1. La2IrS (space group R-3m): r2SCAN+rVV10 E_form -1.55 eV per atom
2. BaRh (space group Cmcm): r2SCAN density of electronic states at εF 0.62 per eV per atom
3. Li2Mg2TeO6 (space group No. 12): r2SCAN electron DOS mass mde 0.59 m₀, conduction band effective density of states Nc at 300 K 1.1e+19 cm^-3, ΔE to next CB 3.53 eV, effective mass of holes 2.6 m₀, mh* (DOS) 3.3 m₀, valence-band effective DOS at 300 K 1.5e+20 cm^-3
4. CaNi2Zn9 (space group No. 141): r2SCAN Ni 3d electron count per atom (filled states) 9.1, DOS-weighted average of E − EF over occupied Ni 3d states -1.71 eV, Zn 3d electron count per atom (filled states) 10, DOS-weighted average of E − EF over occupied Zn 3d states -7.53 eV
5. ScAu8 (space group No. 139): r2SCAN 11 component of the elastic stiffness tensor in Voigt notation 158 GPa, 12 component of the elastic stiffness tensor in Voigt notation 130 GPa, 13 component of the elastic stiffness tensor in Voigt notation 137 GPa, 33 component of the elastic stiffness tensor in Voigt notation 157 GPa, 44 component of the elastic stiffness tensor in Voigt notation 27.6 GPa, 66 component of the elastic stiffness tensor in Voigt notation 16.9 GPa
6. YbIn2S4 (space group Cccm): HSE06 calculated electronic band gap 1.52 eV
7. C4H12Cl3N4O2Rh (space group No. 2): r2SCAN+rVV10 distance to the convex hull 253 meV per atom, E_coh per atom 4.00 eV per atom, density 2.03 g/cc
8. Li2Dy2HfS6 (space group No. 12): r2SCAN shifted to the HSE06 gap index of refraction at 589 nm for light polarized perpendicular to the ab-plane 2.41, a-axis refractive index at 589 nm 2.61, refractive index at 589 nm for light polarized along b 2.63
9. SrNi2GeP (space group No. 107): r2SCAN (remark: metallic, and in good metals electrons carry most of the heat) ratio of bulk to shear moduli (K/G) 1.47, compressional wave velocity 4.56 km/s, transverse sound velocity 2.73 km/s, average elastic wave velocity vm 3.02 km/s, Debye characteristic temperature 350 K, κ_min 0.85 W/m-K
10. ZnMn3O7 (space group No. 148): r2SCAN+U saturation magnetization 0.89 T
11. KCuAu2S2 (space group No. 12): r2SCAN+rVV10 E_form -0.50 eV per atom
12. C36H30N4 (space group No. 2): r2SCAN+rVV10 calculated minimum direct band gap 0.71 eV
13. CuCrAsO6 (space group P42nm): r2SCAN+U E_form -1.34 eV per atom
14. SrCa4Ag2 (space group No. 11): r2SCAN Drude plasma energy ħΩ_p 2.88 eV, root mean square (RMS) electron velocity on the Fermi surface 3.61 ×10⁵ m/s, ρλ 23.2 ×10⁻¹⁶ Ω m², lowest plasma frequency ωp 2.73 eV, plasma frequency along the direction where it is highest 2.99 eV, product of bulk resistivity and mean free path (ρ0λ) along the optimal axis 22.5 ×10⁻¹⁶ Ω m²
15. NiScIO6 (space group P-31c): HSE06 calculated minimum direct band gap 4.14 eV, calculated E_gap with SO coupling 3.84 eV
16. PdPt2Cu (space group No. 123): r2SCAN (remark: metallic, and in good metals electrons carry most of the heat) ratio of bulk to shear moduli (K/G) 3.74, compressional wave velocity 4.29 km/s, transverse sound velocity 1.90 km/s, average elastic wave velocity vm 2.15 km/s, Debye characteristic temperature 264 K, κ_min 0.77 W/m-K